First-principles data

| crystal | symmetry | system | theory | volume [Å³ per atom] |
|---|---|---|---|---|
| Cs2H2Te | C2/c | under biaxial strain of +2% in the (010) plane | PBEsol | 34.1 |
| Nb4Ru2NiAl9 | P4mm | - | BEEF-vdW | 15.5 |
| Ba2PbO2S2 | P2_1/m | - | PBEsol | 22.9 |
| BaZrPd2Sb2 | P-3m1 | under biaxial strain of -1.5% in the (0001) plane | r2SCAN | 24.6 |
| VPt7 | Fm-3m | at 2 GPa | optPBE-vdW | 15.5 |
| V5Ru2Fe | I4/mmm | - | MACE-MPA-0 (machine-learned potential) | 13.1 |
| CoSn4 | P4/nbm | under biaxial strain of +0.5% in the (001) plane | PET-MAD-S 1.6 (machine-learned potential) | 22.9 |
| Fe4CuPd2Ni | P4/mmm | - | EAM (force field) | 12.6 |